4H-SiC [P63mc], Gd on C's site, 4H polytype, quasi-cubic (k) C site, charge +2, 1 unpaired electron, Gd relaxed off the site by DFT-PBEsol (remark: from a small supercell, whose images affect the defect strongly; rough, as its distortion may be an artifact of one k-point) => interatomic distance from Gd to its 2nd nearest C among the neighbours of Gd and of its original site 2.50 Å, Gd–C bond-stretching force constant k (2nd closest C among the neighbours of Gd and of its original site) 4.8 eV/Å², 3rd shortest Gd–Si distance, counting neighbors of Gd and of its unrelaxed position 2.65 Å, radial force constant for the 3rd shortest Gd–Si contact (counting Si atoms neighbouring Gd or its unrelaxed site) 8.8 eV/Å², d(Gd–Si) for the 4th closest Si atom among the neighbours of Gd and of its initial site 2.71 Å, k_stretch(Gd–Si) for the 4th closest Si to Gd among those adjacent to it or to its initial site 7.4 eV/Å²